First-principles data

| Compound | Space group | System | Theory | Remark | Result |
|---|---|---|---|---|---|
| monoclinic ZrO$_2$ | P2$_1$/c | O-site F next to O-site Cl, charge -1, spin 1/2, on the O site with 3 Zr at a mean 2.09 Å and the O site with 3 Zr at a mean 2.09 Å, about C1 symmetry, nucleus: Cl with 4 Zr at 2.41 to 3.04 Å, 1 F at 2.64 Å and 3 O at 2.64 to 2.76 Å, part of the defect, 2.49 Å from the atom with the most spin | HSE06 | this charge is never the stable one | quadrupole coupling eQVzz/h of ³⁵Cl 8.21 MHz; field-gradient asymmetry η 0.63; net spin on the atom (in its Voronoi cell) 0.013 electrons; net p spin on the atom (in its PAW sphere) -0.002 electrons; net d spin on the atom (in its PAW sphere) 0.004 electrons |
| 4H-SiC | - | C-site Cl next to C-site B, 4H polytype, charge +1, spin 1/2, on the hexagonal site of C and the quasi-cubic site of C, about Cs symmetry, nucleus: Cl with 4 Si at 2.24 to 2.49 Å, part of the defect, 2.49 Å from the atom with the most spin | PBEsol on HSE06 geometries | - | quadrupole coupling eQVzz/h of ³⁵Cl 11.0 MHz; net spin on the atom (in its Voronoi cell) 0.016 electrons |